formula & theory & remark & result \\
\hline
R-3m RbLuO2(10-11) on P42/mnm SnO2(110) & r2SCAN+rVV10 with HSE06 band edges & - & valence band discontinuity ΔEv (positive if higher in RbLuO2) 2.22 eV; conduction band discontinuity ΔEc (positive if higher in RbLuO2) 4.53 eV \\
tetragonal AgLaOS (001)/monoclinic boron carbide (010) heterojunction & r2SCAN+rVV10 with HSE06 band edges & - & valence band discontinuity ΔEv (positive if higher in AgLaOS) -0.0829 eV; conduction band discontinuity ΔEc (positive if higher in AgLaOS) -1.47 eV \\
corundum-type Mg4Nb2O9 (0001)/hexagonal molybdenum diselenide (0001) heterojunction & r2SCAN+rVV10 with HSE06 band edges & - & valence band discontinuity ΔEv (positive if higher in Mg4Nb2O9) -0.689 eV; conduction band discontinuity ΔEc (positive if higher in Mg4Nb2O9) 3.16 eV \\
tetragonal silver aluminum selenide (101)/orthorhombic antimony selenide (100) heterojunction & r2SCAN+rVV10 with HSE06 band edges & - & valence band discontinuity ΔEv (positive if higher in AgAlSe2) -0.0218 eV; conduction band discontinuity ΔEc (positive if higher in AgAlSe2) 0.950 eV \\
tetragonal BaCu2O2 (001)/cubic gallium arsenide (100) heterojunction & r2SCAN+rVV10 with HSE06 band edges & - & valence band discontinuity ΔEv (positive if higher in BaCu2O2) -0.902 eV; conduction band discontinuity ΔEc (positive if higher in BaCu2O2) 0.376 eV \\
P42/mnm GeO2(100) on Fd-3m Si(100) & r2SCAN+rVV10 with HSE06 band edges & - & valence band discontinuity ΔEv (positive if higher in GeO2) -3.23 eV; conduction band discontinuity ΔEc (positive if higher in GeO2) -0.600 eV \\
trigonal germanium dioxide (10-10)/hexagonal potassium phosphide (0001) heterojunction & r2SCAN+rVV10 with HSE06 band edges & - & valence band discontinuity ΔEv (positive if higher in GeO2) -4.44 eV; conduction band discontinuity ΔEc (positive if higher in GeO2) 0.116 eV \\
orthorhombic scandium(III) selenide (001)/tetragonal copper gallium diselenide (110) heterojunction & r2SCAN+rVV10 with HSE06 band edges & - & valence band discontinuity ΔEv (positive if higher in Sc2Se3) -0.263 eV; conduction band discontinuity ΔEc (positive if higher in Sc2Se3) -0.378 eV \\
cubic lead sulfide (100)/cubic magnesium selenide (100) heterojunction & r2SCAN+rVV10 with HSE06 band edges & - & valence band discontinuity ΔEv (positive if higher in PbS) 0.422 eV; conduction band discontinuity ΔEc (positive if higher in PbS) -1.67 eV \\
orthorhombic Rb2P3 (111)/cubic barium stannate (100) heterojunction & r2SCAN+rVV10 with HSE06 band edges & - & valence band discontinuity ΔEv (positive if higher in Rb2P3) 2.48 eV; conduction band discontinuity ΔEc (positive if higher in Rb2P3) 1.25 eV \\
cubic zirconia (111)/rhombohedral GST124 (0001) heterojunction & r2SCAN+rVV10 with HSE06 band edges & - & valence band discontinuity ΔEv (positive if higher in ZrO2) -2.92 eV; conduction band discontinuity ΔEc (positive if higher in ZrO2) 1.84 eV \\
cubic indium antimonide (110)/tetragonal Ag2BaGeS4 (001) heterojunction & r2SCAN+rVV10 with HSE06 band edges & - & valence band discontinuity ΔEv (positive if higher in InSb) 0.764 eV \\
cubic iron disulfide (100)/cubic strontium titanate (100) heterojunction & r2SCAN+rVV10 with HSE06 band edges & - & valence band discontinuity ΔEv (positive if higher in FeS2) 0.0901 eV; conduction band discontinuity ΔEc (positive if higher in FeS2) -1.01 eV \\
rhombohedral magnesium cyanamide (01-12)/tetragonal Ba4As2O (001) heterojunction & r2SCAN+rVV10 with HSE06 band edges & - & valence band discontinuity ΔEv (positive if higher in MgCN2) -1.88 eV; conduction band discontinuity ΔEc (positive if higher in MgCN2) 2.01 eV \\
Cmc21 Bi2SiO5(110) on Fd-3m Si(110), fit 2 & r2SCAN+rVV10 with HSE06 band edges & - & valence band discontinuity ΔEv (positive if higher in Bi2SiO5) -2.02 eV; conduction band discontinuity ΔEc (positive if higher in Bi2SiO5) 0.601 eV \\
cubic potassium tantalate (110)/cubic strontium titanate (110) heterojunction, lattice match 2 & r2SCAN+rVV10 with HSE06 band edges & - & valence band discontinuity ΔEv (positive if higher in KTaO3) -0.257 eV; conduction band discontinuity ΔEc (positive if higher in KTaO3) -0.162 eV \\
trigonal SrZn2As2 (10-11)/cubic aluminum arsenide (110) heterojunction & r2SCAN+rVV10 with HSE06 band edges & - & valence band discontinuity ΔEv (positive if higher in SrZn2As2) 0.858 eV; conduction band discontinuity ΔEc (positive if higher in SrZn2As2) -0.0341 eV \\
hexagonal indium nitride (11-20)/rhombohedral molybdenum disulfide (0001) heterojunction & r2SCAN+rVV10 with HSE06 band edges & - & valence band discontinuity ΔEv (positive if higher in InN) 0.0618 eV; conduction band discontinuity ΔEc (positive if higher in InN) -0.664 eV \\
C2/c GdNbO4(110) on Pnnm CaBr2(110) & r2SCAN+rVV10 with HSE06 band edges & 4f levels left out & valence band discontinuity ΔEv (positive if higher in GdNbO4) 0.0178 eV; conduction band discontinuity ΔEc (positive if higher in GdNbO4) -0.680 eV \\
tetragonal bismuth oxyselenide (103)/trigonal GST (0001) heterojunction & r2SCAN+rVV10 with HSE06 band edges & - & valence band discontinuity ΔEv (positive if higher in Bi2O2Se) -0.806 eV; conduction band discontinuity ΔEc (positive if higher in Bi2O2Se) -0.190 eV \\
cubic silicon (110)/monoclinic copper germanium sulfide (010) heterojunction & r2SCAN+rVV10 with HSE06 band edges & - & valence band discontinuity ΔEv (positive if higher in Si) 0.249 eV; conduction band discontinuity ΔEc (positive if higher in Si) 0.135 eV \\
trigonal magnesium bromide (0001)/cubic strontium titanate (100) heterojunction & r2SCAN+rVV10 with HSE06 band edges & - & valence band discontinuity ΔEv (positive if higher in MgBr2) -0.895 eV; conduction band discontinuity ΔEc (positive if higher in MgBr2) 1.23 eV \\
rhombohedral LiRhO2 (10-14)/titanium dioxide (100) (P4_2/mnm) heterojunction & r2SCAN+rVV10 with HSE06 band edges & - & valence band discontinuity ΔEv (positive if higher in LiRhO2) 1.51 eV; conduction band discontinuity ΔEc (positive if higher in LiRhO2) 1.52 eV \\
orthorhombic molybdenum trioxide (100)/rhombohedral Ag3AsSe3 (11-20) heterojunction & r2SCAN+rVV10 with HSE06 band edges & - & valence band discontinuity ΔEv (positive if higher in MoO3) -3.19 eV; conduction band discontinuity ΔEc (positive if higher in MoO3) -1.34 eV \\